DFT results

crystal & symmetry & case & method & remark & result \\
\hline
CsKMg$_2$SbAs & Imm2 & - & r2SCAN & - & reciprocal of the direction-averaged inverse hole effective mass 0.592 m0; highest Γ-point phonon frequency of the simulation cell 298.4 cm⁻¹; excess enthalpy over a mechanical mixture of P4mm CsKMg$_2$Sb$_2$ and P4mm CsKMg$_2$As$_2$ 9.356 meV per atom \\
Ta$_3$WMo$_2$ & P4/mmm & - & PBEsol & - & second-order elastic constant C$_{33}$ 397.8 GPa; second-order elastic constant C$_{44}$ 67.53 GPa; polycrystalline Poisson's ratio ν (Hill average) 0.351; polycrystalline longitudinal elastic wave velocity v$_l$ 4.840 km s⁻¹; shear sound speed (polycrystalline) 2.321 km s⁻¹; elastic-constant Debye temperature T$_D$ 306.0 K \\
Ti$_5$Ga & Cmmm & - & PBEsol & without LO-TO splitting & top zone-centre optical mode 258 cm⁻¹ \\
Ta2Nb & I4/mmm & - & BEEF-vdW & - & elastic-constant Debye temperature T$_D$ 258.5 K \\
Hf$_2$TiO$_6$ & C2/m & - & PBEsol & - & low-frequency dielectric constant 23.0 \\
ScBiSe$_3$ & P2$_1$/m & - & PBEsol & - & computed E$_g$^dir 1.022 eV \\
B4PAsSb2 & Pmm2 & - & LDA & doubtful: the gap is so narrow that the bands may be inverted & effective mass of electrons 0.33 m0 \\
TaNb2P3 & Imm2 & - & r2SCAN & - & cell length a 3.332 Å; length of lattice vector b 3.332 Å; lattice parameter c 34.36 Å; density 8.003 g/cm^3; average distance from each atom to its closest neighbor 2.536 Å \\
BaCaAgBi & F-43m & - & PBEsol & - & lowest ω$_{opt}$(Γ) (< 0 if imaginary) 53.10 cm⁻¹ \\
Sn$_4$S$_5$Se$_3$ & Pm & - & r2SCAN+D3(BJ) & - & average of the 6 shortest interatomic distances from the Sn site 2.623 Å \\
MgHg$_2$ZnTe$_4$ & P3m1 & - & LDA & - & formation enthalpy -0.35 eV per atom \\
MoCo2 & Immm & +1% biaxial strain in the (001) plane & r2SCAN & - & cell length a 2.622 Å; length of lattice vector b 3.695 Å; lattice parameter c 7.715 Å; density 9.502 g/cm^3; average distance from each atom to its closest neighbor 2.530 Å; smallest first-neighbour distance of cobalt 2.530 Å \\
Cu$_2$CdSnS$_2$Se$_2$ & Fmm2 & - & PBEsol & - & isotropic shear modulus μ (Hill approximation) 23.17 GPa; Hill Young's modulus E$_H$ 62.44 GPa; polycrystalline Poisson's ratio ν (Hill average) 0.348; polycrystalline longitudinal elastic wave velocity v$_l$ 4.285 km s⁻¹; shear sound speed (polycrystalline) 2.070 km s⁻¹; elastic-constant Debye temperature T$_D$ 246.2 K \\
HfTi$_2$SiO$_8$ & Imm2 & same cell size and shape as HfTi$_2$GeO$_8$ & HSE06 & - & computed bandgap 3.35 eV \\
Ga$_7$P$_4$As$_3$ & R3m & - & GFN1-xTB (tight binding) & - & cell volume per atom 23.1 Å^3/atom \\
Zr$_5$Mo$_2$ & I4/mmm & - & HSE06 & - & computed bandgap 0.00 eV \\